DFT results

According to PBE0-D3(BJ)/SMD//B3LYP-D4 with 12 explicit outer waters, the aqueous equilibrium [Cd(HO2)2(H2O)5] + HO2⁻ ⇌ [Cd(HO2)3(H2O)2]⁻ + 3 H2O (ligand, in any protonation state: peroxide) (remark: the same calculation in ωB97M-V/SMD missed its lab check; the method's mean absolute error on like measurements is 2.2 log units) has a decadic logarithm of the complexation constant at 25 °C of 0.1.
At the ωB97M-V/SMD//B3LYP-D4 with 12 explicit outer waters level, the reaction of [In(H<sub>2</sub>O)<sub>6</sub>]³⁺ with C<sub>3</sub>H<sub>6</sub>NO<sub>2</sub>⁻ in water to give [In(C<sub>3</sub>H<sub>7</sub>NO<sub>2</sub>)(OH)(H<sub>2</sub>O)<sub>4</sub>]²⁺ and H<sub>2</sub>O (ligand, in any protonation state: β-alaninate) (remark: this method missed its lab check; the method's mean absolute error on like measurements is 1.8 log units) shows a decadic logarithm of the complexation constant at 25 °C of 9.6 and a standard reaction free energy ΔG° at 25 °C of -55.0 kJ/mol.
At the ωB97M-V/SMD//B3LYP-D4 with 12 explicit outer waters level, C<sub>6</sub>H<sub>5</sub>O<sub>3</sub>⁻ binding to [Al(H<sub>2</sub>O)<sub>6</sub>]³⁺ in water to give [Al(C<sub>6</sub>H<sub>5</sub>O<sub>3</sub>)(H<sub>2</sub>O)<sub>4</sub>]²⁺ with release of 2 H<sub>2</sub>O (ligand, in any protonation state: maltolate) (remark: this method missed its lab check; the method's mean absolute error on like measurements is 1.8 log units) shows a decadic logarithm of the complexation constant at 25 °C of 12.6 and a standard reaction free energy ΔG° at 25 °C of -71.7 kJ/mol.
According to r2SCAN-D4/SMD//B3LYP-D4 with no outer waters, [Ga(H<sub>2</sub>O)<sub>6</sub>]³⁺(aq) + C<sub>2</sub>H<sub>2</sub>O<sub>2</sub>S²⁻(aq) ⇌ [Ga(C<sub>2</sub>H<sub>2</sub>O<sub>2</sub>S)(H<sub>2</sub>O)<sub>4</sub>]⁺(aq) + 2 H<sub>2</sub>O (ligand, in any protonation state: thioglycolate) (remark: the same calculation in ωB97M-V/SMD missed its lab check; the method's mean absolute error on like measurements is 8.8 log units) has a decadic logarithm of the complexation constant at 25 °C of 36.6.
According to PBE0-D3(BJ)/SMD//B3LYP-D4 with 12 explicit outer waters, the aqueous equilibrium [Ag(S2O3)(H2O)]⁻ + S2O3²⁻ ⇌ [Ag(S2O3)2]³⁻ + H2O (ligand, in any protonation state: thiosulfate) (remark: the same calculation in ωB97M-V/SMD missed its lab check; the method's mean absolute error on like measurements is 2.2 log units) has a decadic logarithm of the complexation constant at 25 °C of 10.0.
According to PBE0-D3(BJ)/SMD//B3LYP-D4 with no outer waters, [BiCl<sub>2</sub>(H<sub>2</sub>O)<sub>6</sub>]⁺(aq) + Cl⁻(aq) ⇌ [BiCl<sub>3</sub>(H<sub>2</sub>O)<sub>3</sub>](aq) + 3 H<sub>2</sub>O (remark: the same calculation in ωB97M-V/SMD missed its lab check; the method's mean absolute error on like measurements is 8.8 log units) has a decadic logarithm of the complexation constant at 25 °C of 12.8.
According to DLPNO-CCSD(T)/CBS//B3LYP-D4 plus ωB97M-V/SMD solvation with no outer waters, NH<sub>3</sub> binding to [Co(NH<sub>3</sub>)<sub>5</sub>(H<sub>2</sub>O)]³⁺ in water (giving [Co(NH<sub>3</sub>)<sub>6</sub>]³⁺ + H<sub>2</sub>O) (remark: the same calculation in ωB97M-V/SMD missed its lab check; the method's mean absolute error on like measurements is 9.5 log units) has a decadic logarithm of the complexation constant at 25 °C of 8.6.
According to PBE0-D3(BJ)/SMD//B3LYP-D4 with 12 explicit outer waters, [Ga(H<sub>2</sub>O)<sub>6</sub>]³⁺(aq) + C<sub>4</sub>H<sub>5</sub>NO<sub>4</sub>²⁻(aq) ⇌ [Ga(C<sub>4</sub>H<sub>5</sub>NO<sub>4</sub>)(H<sub>2</sub>O)<sub>3</sub>]⁺(aq) + 3 H<sub>2</sub>O (ligand, in any protonation state: iminodiacetate) (remark: the same calculation in ωB97M-V/SMD missed its lab check; the method's mean absolute error on like measurements is 2.2 log units; a structure keeps a stray imaginary mode) has a decadic logarithm of the complexation constant at 25 °C of 20.1.
According to ωB97M-V/C-PCM//B3LYP-D4 with no outer waters, the aqueous equilibrium [Al(C2O4)(H2O)4]⁺ + C2O4²⁻ ⇌ [Al(C2O4)2(H2O)2]⁻ + 2 H2O (ligand, in any protonation state: oxalate) (remark: the same calculation in ωB97M-V/SMD missed its lab check) has a decadic logarithm of the complexation constant at 25 °C of 29.5.
At the LC-ωPBE-D3(BJ)/SMD//B3LYP-D4 with no outer waters level, the ligand substitution [In(H<sub>2</sub>O)<sub>6</sub>]³⁺ + HPO<sub>4</sub>²⁻ → [In(HPO<sub>4</sub>)(H<sub>2</sub>O)<sub>5</sub>]⁺ + H<sub>2</sub>O in water (ligand, in any protonation state: phosphate) (remark: the same calculation in ωB97M-V/SMD missed its lab check; the method's mean absolute error on like measurements is 8.8 log units) shows a decadic logarithm of the complexation constant at 25 °C of 21.5.
According to r2SCAN-D4/SMD//B3LYP-D4 with 12 explicit outer waters, C<sub>3</sub>H<sub>6</sub>NO<sub>2</sub>⁻ binding to [In(H<sub>2</sub>O)<sub>6</sub>]³⁺ in water to give [In(C<sub>3</sub>H<sub>6</sub>NO<sub>2</sub>)(H<sub>2</sub>O)<sub>4</sub>]²⁺ with release of 2 H<sub>2</sub>O (ligand, in any protonation state: L-alaninate) (remark: the same calculation in ωB97M-V/SMD missed its lab check; the method's mean absolute error on like measurements is 1.9 log units) has a decadic logarithm of the complexation constant at 25 °C of 7.8.
According to PBE0-D3(BJ)/SMD//B3LYP-D4 with no outer waters, the aqueous equilibrium [Ag(CN)(H2O)2] + CN⁻ ⇌ [Ag(CN)2]⁻ + 2 H2O (ligand, in any protonation state: cyanide) (remark: the same calculation in ωB97M-V/SMD missed its lab check; the method's mean absolute error on like measurements is 8.8 log units) has a decadic logarithm of the complexation constant at 25 °C of 18.5.
According to ωB97M-V/SMD//B3LYP-D4 with 12 explicit outer waters plus a DLPNO-CCSD(T) correction found without them, the formation of the neutral aqueous complex [CuBr(H<sub>2</sub>O)<sub>3</sub>] from [Cu(H<sub>2</sub>O)<sub>4</sub>]⁺ and Br⁻ with release of H<sub>2</sub>O (remark: the same calculation in ωB97M-V/SMD missed its lab check; the method's mean absolute error on like measurements is 2.3 log units) has a decadic logarithm of the complexation constant at 25 °C of 5.4.
According to PBE0-D3(BJ)/SMD//B3LYP-D4 with no outer waters, the aqueous equilibrium [Ga(H2O)6]³⁺ + HS⁻ ⇌ [Ga(HS)(H2O)5]²⁺ + H2O (ligand, in any protonation state: sulfide) (remark: the same calculation in ωB97M-V/SMD missed its lab check; the method's mean absolute error on like measurements is 8.8 log units) has a decadic logarithm of the complexation constant at 25 °C of 19.1.
According to ωB97M-V/SMD//B3LYP-D4 with no outer waters, Cu(H<sub>2</sub>O)<sub>4</sub>+ + C<sub>2</sub>H<sub>3</sub>N<sub>3</sub> = Cu(C<sub>2</sub>H<sub>3</sub>N<sub>3</sub>)(H<sub>2</sub>O)<sub>2</sub>+ + 2 H<sub>2</sub>O (in water) (ligand, in any protonation state: 1,2,3-triazole) (remark: this method missed its lab check; the method's mean absolute error on like measurements is 8.1 log units) has a decadic logarithm of the complexation constant at 25 °C of 4.9 and a standard reaction free energy ΔG° at 25 °C of -27.9 kJ/mol.
At the ωB97M-V/C-PCM//B3LYP-D4 with no outer waters level, NH<sub>3</sub> binding to [Au(NH<sub>3</sub>)(H<sub>2</sub>O)<sub>3</sub>]³⁺ in water (giving [Au(NH<sub>3</sub>)<sub>2</sub>(H<sub>2</sub>O)<sub>2</sub>]³⁺ + H<sub>2</sub>O) (remark: the same calculation in ωB97M-V/SMD missed its lab check) shows a decadic logarithm of the complexation constant at 25 °C of 24.7.
According to ωB97M-V/C-PCM//B3LYP-D4 with no outer waters, the aqueous-phase ligand exchange [Zn(H<sub>2</sub>O)<sub>6</sub>]²⁺ + CH<sub>3</sub>O<sub>3</sub>S⁻ → [Zn(CH<sub>3</sub>O<sub>3</sub>S)(H<sub>2</sub>O)<sub>5</sub>]⁺ + H<sub>2</sub>O (ligand, in any protonation state: methanesulfonate) (remark: the same calculation in ωB97M-V/SMD missed its lab check) has a decadic logarithm of the complexation constant at 25 °C of 4.9.
According to r2SCAN-D4/SMD//B3LYP-D4 with no outer waters, the aqueous complexation reaction Fe(CN)<sub>2</sub>(H<sub>2</sub>O)<sub>4</sub>⁺ + CN⁻ = Fe(CN)<sub>3</sub>(H<sub>2</sub>O)<sub>3</sub>⁰ + H<sub>2</sub>O (ligand, in any protonation state: cyanide) (remark: the same calculation in ωB97M-V/SMD missed its lab check; the method's mean absolute error on like measurements is 8.8 log units) has a decadic logarithm of the complexation constant at 25 °C of 22.6.
At the ωB97M-V/SMD//B3LYP-D4 with 12 explicit outer waters plus a DLPNO-CCSD(T) correction found without them level, the complex formation equilibrium C<sub>6</sub>H<sub>5</sub>N<sub>3</sub> + [Pt(H<sub>2</sub>O)<sub>4</sub>]²⁺ ⇌ [Pt(C<sub>6</sub>H<sub>5</sub>N<sub>3</sub>)(H<sub>2</sub>O)<sub>3</sub>]²⁺ + H<sub>2</sub>O in aqueous medium (ligand, in any protonation state: benzotriazole) (remark: the same calculation in ωB97M-V/SMD missed its lab check; the method's mean absolute error on like measurements is 2.3 log units) shows a decadic logarithm of the complexation constant at 25 °C of 12.0.
At the LC-ωPBE-D3(BJ)/SMD//B3LYP-D4 with no outer waters level, the binding of C<sub>8</sub>H<sub>4</sub>O<sub>4</sub>²⁻ to [Zn(H<sub>2</sub>O)<sub>6</sub>]²⁺ yielding [Zn(C<sub>8</sub>H<sub>4</sub>O<sub>4</sub>)(H<sub>2</sub>O)<sub>5</sub>] + H<sub>2</sub>O in aqueous solution (ligand, in any protonation state: phthalate) (remark: the same calculation in ωB97M-V/SMD missed its lab check; the method's mean absolute error on like measurements is 8.8 log units) shows a decadic logarithm of the complexation constant at 25 °C of 10.5.
At the LC-ωPBE-D3(BJ)/SMD//B3LYP-D4 with no outer waters level, the ligand substitution [In(H<sub>2</sub>O)<sub>6</sub>]³⁺ + SO<sub>4</sub>²⁻ → [In(SO<sub>4</sub>)(H<sub>2</sub>O)<sub>5</sub>]⁺ + H<sub>2</sub>O in water (ligand, in any protonation state: sulfate) (remark: the same calculation in ωB97M-V/SMD missed its lab check; the method's mean absolute error on like measurements is 8.8 log units) shows a decadic logarithm of the complexation constant at 25 °C of 15.6.
According to ωB97M-V/C-PCM//B3LYP-D4 with no outer waters, [Cr(H<sub>2</sub>O)<sub>6</sub>]³⁺(aq) + C<sub>2</sub>O<sub>4</sub>²⁻(aq) ⇌ [Cr(C<sub>2</sub>O<sub>4</sub>)(H<sub>2</sub>O)<sub>4</sub>]⁺(aq) + 2 H<sub>2</sub>O (ligand, in any protonation state: oxalate) (remark: the same calculation in ωB97M-V/SMD missed its lab check) has a decadic logarithm of the complexation constant at 25 °C of 39.2.
According to LC-ωPBE-D3(BJ)/SMD//B3LYP-D4 with no outer waters, the aqueous equilibrium [In(H2O)6]³⁺ + C7H4O3²⁻ ⇌ [In(C7H5O3)(OH)(H2O)4]⁺ + H2O (ligand, in any protonation state: salicylate) (remark: the same calculation in ωB97M-V/SMD missed its lab check; the method's mean absolute error on like measurements is 8.8 log units) has a decadic logarithm of the complexation constant at 25 °C of 29.6.
According to ωB97M-V/SMD//B3LYP-D4 with 12 explicit outer waters, the aqueous equilibrium [Y(HO2)2(H2O)5]⁺ + HO2⁻ ⇌ [Y(HO2)3(H2O)3] + 2 H2O (ligand, in any protonation state: peroxide) (remark: this method missed its lab check; the method's mean absolute error on like measurements is 1.8 log units) has a decadic logarithm of the complexation constant at 25 °C of 5.5 and a standard reaction free energy ΔG° at 25 °C of -31.3 kJ/mol.
According to r2SCAN-D4/SMD//B3LYP-D4 with no outer waters, the ligand exchange [Ni(H<sub>2</sub>O)<sub>6</sub>]²⁺ + C<sub>3</sub>H<sub>5</sub>NO<sub>2</sub>S²⁻ ⇄ [Ni(C<sub>3</sub>H<sub>5</sub>NO<sub>2</sub>S)(H<sub>2</sub>O)<sub>3</sub>]⁰ + 3 H<sub>2</sub>O in aqueous medium (ligand, in any protonation state: L-cysteinate) (remark: the same calculation in ωB97M-V/SMD missed its lab check; the method's mean absolute error on like measurements is 8.8 log units) has a decadic logarithm of the complexation constant at 25 °C of 29.9.
At the ωB97M-V/SMD//B3LYP-D4 with 12 explicit outer waters level, the ligand exchange [Cu(H<sub>2</sub>O)<sub>4</sub>]⁺ + CH<sub>4</sub>N<sub>2</sub>S → [Cu(CH<sub>4</sub>N<sub>2</sub>S)(H<sub>2</sub>O)<sub>3</sub>]⁺ + H<sub>2</sub>O in water (ligand, in any protonation state: thiourea) (remark: this method missed its lab check; the method's mean absolute error on like measurements is 1.8 log units; a structure keeps a stray imaginary mode) shows a decadic logarithm of the complexation constant at 25 °C of 7.3 and a standard reaction free energy ΔG° at 25 °C of -41.4 kJ/mol.
At the ωB97M-V/SMD//B3LYP-D4 with no outer waters level, the reaction of [Cr(H<sub>2</sub>O)<sub>6</sub>]³⁺ with CH<sub>2</sub>N<sub>5</sub>⁻ in water to give [Cr(CH<sub>3</sub>N<sub>5</sub>)(OH)(H<sub>2</sub>O)<sub>4</sub>]²⁺ and H<sub>2</sub>O (ligand, in any protonation state: 5-aminotetrazolate) (remark: this method missed its lab check; the method's mean absolute error on like measurements is 8.1 log units) shows a decadic logarithm of the complexation constant at 25 °C of 15.9 and a standard reaction free energy ΔG° at 25 °C of -90.8 kJ/mol.
According to PBE0-D3(BJ)/SMD//B3LYP-D4 with 12 explicit outer waters, the aqueous equilibrium [Co(H2O)6]³⁺ + C6H5O7³⁻ ⇌ [Co(C6H5O7)(H2O)3] + 3 H2O (ligand, in any protonation state: citrate) (remark: the same calculation in ωB97M-V/SMD missed its lab check; the method's mean absolute error on like measurements is 2.2 log units) has a decadic logarithm of the complexation constant at 25 °C of 25.5.
At the LC-ωPBE-D3(BJ)/SMD//B3LYP-D4 with no outer waters level, the anation of aqueous [AlCl(H2O)5]²⁺ by Cl⁻ yielding [AlCl2(H2O)4]⁺ + H2O (remark: the same calculation in ωB97M-V/SMD missed its lab check; the method's mean absolute error on like measurements is 8.8 log units; a structure keeps a stray imaginary mode) shows a decadic logarithm of the complexation constant at 25 °C of 7.1.
At the PBE0-D3(BJ)/SMD//B3LYP-D4 with 12 explicit outer waters level, the aqueous equilibrium [Fe(C3H4N2)(H2O)5]³⁺ + C3H4N2 ⇌ [Fe(C3H4N2)2(H2O)4]³⁺ + H2O (ligand, in any protonation state: imidazole) (remark: the same calculation in ωB97M-V/SMD missed its lab check; the method's mean absolute error on like measurements is 2.2 log units) shows a decadic logarithm of the complexation constant at 25 °C of 5.0.
At the ωB97M-V/C-PCM//B3LYP-D4 with no outer waters level, the aqueous equilibrium [Ru(H2O)6]³⁺ + P2O7⁴⁻ ⇌ [Ru(P2O7)(H2O)4]⁻ + 2 H2O (ligand, in any protonation state: pyrophosphate) (remark: the same calculation in ωB97M-V/SMD missed its lab check) shows a decadic logarithm of the complexation constant at 25 °C of 76.2.
At the r2SCAN-D4/SMD//B3LYP-D4 with no outer waters level, the complex formation equilibrium C<sub>2</sub>H<sub>3</sub>N + [Zn(H<sub>2</sub>O)<sub>6</sub>]²⁺ ⇌ [Zn(C<sub>2</sub>H<sub>3</sub>N)(H<sub>2</sub>O)<sub>5</sub>]²⁺ + H<sub>2</sub>O in aqueous medium (ligand, in any protonation state: acetonitrile) (remark: the same calculation in ωB97M-V/SMD missed its lab check; the method's mean absolute error on like measurements is 8.8 log units) shows a decadic logarithm of the complexation constant at 25 °C of -0.4.